| formula | symmetry | system | functional | remark | result |
|---|---|---|---|---|---|
| B33 ZrNi | Cmcm | -0.8% biaxial strain in the (001) plane | r2SCAN | - | longest Ni–neighbour distance in the first coordination sphere 2.763 Å; strain component in the direction normal to (001) 0.894 % |
| MnNiS₂ | Fd3̄m, cubic | - | LDA | - | volume 13.1 Å3/atom |
| ordered In₀.₅Sc₀.₂₅Al₀.₂₅N | Cm, monoclinic | -1% uniaxial strain along [100] | r2SCAN+rVV10 | - | volume 13.8 Å3/atom |
| TiVO₄ | - | two-dimensional crystal, +1.6% biaxial strain in its plane | PBEsol | - | mean nearest-neighbour distance 1.944 Å; thickness between the outermost atoms 1.894 Å; smallest first-neighbour distance of titanium 1.960 Å; longest Ti–neighbour distance in the first coordination sphere 1.981 Å |
| PbCl2-type calcium fluoride | - | -2% uniaxial strain along [010] | r2SCAN | - | ΔE vs. the undeformed cell 1.978 meV/atom; applied uniaxial stress (σ > 0 for tension) -2.181 GPa |
| NbWC | P4/nmm, tetragonal | - | MACE-MPA-0 (machine-learned potential) | without LO-TO splitting | maximum zone-center phonon frequency (no LO-TO splitting) 646 1/cm |
| LuIr₂Si₂ | I4/mmm, tetragonal | on the lattice of LaIr2Si2 | PBEsol | - | electronic DOS in a window of about ±0.2 eV centered on the Fermi energy 0.322 states/eV per atom; direction-averaged Drude plasma frequency 4.237 eV; in-plane Drude plasma frequency 3.647 eV; Drude plasma frequency for light polarized along c 5.220 eV; ρ0λ averaged over transport directions 18.03 10⁻¹⁶ Ω m²; product of resistivity and electron mean free path in the ab plane 22.38 10⁻¹⁶ Ω m² |
| zinc metasilicate | R32, rhombohedral | +2.4% uniaxial strain along [0001] | PBE | - | electron effective mass 0.30 m_e |